DFT results

| crystal | space group | system | theory | remark | result |
|---|---|---|---|---|---|
| hexagonal La2O3 | P-3m1 | Si on La's site next to interstitial O, charge -1, on the O site with 4 La at 2.37 to 2.45 Å, atom: O with 1 Si at 1.63 Å and 3 La at 2.49 to 2.62 Å, part of the defect | r2SCAN | - | Bader charge of O (ground state) -1.53 e |
| Hf-O bond breaking by H2O2(aq), without O-O scission, in HfO2 modeled as a Hf(OH)2F-OHf(OH)3 cluster | - | plus 3 explicit H2O, etchant conc. 1 M, route beginning with attachment of the incoming group to the metal | ωB97M-V/C-PCM//B3LYP-D4 | this method missed its lab check; includes the metal's uptake of water; the metal may hold too few waters; forms with a further bridge, which can be much lower, were left out | Gibbs energy of the reactant complex relative to the separated reactants (25 °C) -141.3 kJ/mol; Gibbs energy of the first transition state relative to the separated reactants (Hf-O forms, 25 °C) -115.7 kJ/mol; Gibbs energy of the first intermediate relative to the separated reactants (with the bond whole and a new group other than water on the metal, 25 °C) -169.6 kJ/mol; Gibbs energy of the second transition state relative to the separated reactants (H transfer, 25 °C) -167.3 kJ/mol; Gibbs energy of the second intermediate relative to the separated reactants (with the bond whole and a new group other than water on the metal, 25 °C) -186.6 kJ/mol; Gibbs energy of the third transition state relative to the separated reactants (H transfer, 25 °C) -166.1 kJ/mol |
| the gas-phase oxidative addition Rh(C2H4)2(acac) + HBr → RhH(C2H4)2(acac)Br | - | acac: acetylacetonate | transition-state theory with Eckart tunneling on r²SCAN-D4//ωB97X-D3(BJ) | the same calculation in ωB97M-V missed its lab check on rates; part of the path wasn't followed, so the barrier may be higher; may be far slower at low pressure | log10 of the rate constant in cm³ molecule⁻¹ s⁻¹ (100 °C, high-pressure limit) -14.6; log10 of the rate constant in cm³ molecule⁻¹ s⁻¹ (200 °C, high-pressure limit) -14.4; log10 of the rate constant in cm³ molecule⁻¹ s⁻¹ (300 °C, high-pressure limit) -14.2; log10 of the rate constant in cm³ molecule⁻¹ s⁻¹ (400 °C, high-pressure limit) -14.0 |
| Q³ α-cristobalite SiO2(101) surface (4.9 SiOH nm⁻²) | - | band of the C-H stretch of CH2 bonded to C and N (the lower in wavenumber of 2 such; one mode per cell) at the reacting site before the step O-Hf(NEtMe)(OH)2* + H2O → O-Hf(OH)3* + HNEtMe (earlier: Hf(NEtMe)4 binds at O-H and loses NEtMe as HNEtMe, then H2O replaces the grafted group's NEtMe with OH, releasing HNEtMe (twice)), cell covering 1.6 square nanometres | rev-vdW-DF2 | - | mean length of the stretching bonds 1.110 Å |